DFT results

* amorphous Si₃N₄ with 4.3 NH₂ and 4.3 NH per 100 Å² of surface, reaction [C6H5S]* + Mo(CO)6 → [C6H5S]Mo(CO)5* + CO at a full inhibitor layer of benzenethiol (bound by PhSH + NH2* → C6H5S* + NH3; 3.4 per nm²), 1.16 nm² cell, gas at 10 Pa: transition-state theory on ωB97M-V//r2SCAN+rVV10 (remark: not checked against measurements; an unconfirmed saddle; its edge-sharing tetrahedra may be unusually reactive; one patch of a glass that a learned potential made; the slab has a lower form; with estimated vibrations) Arrhenius activation energy at 250 °C, relative to the adsorbed state 2.74 eV, log10 of the forward rate constant from the adsorbed state (s⁻¹) at 250 °C -14.2, log10 of the reverse rate constant in s⁻¹ at 250 °C 4.3, log10 of the fraction of impinging molecules that react at 250 °C -26.4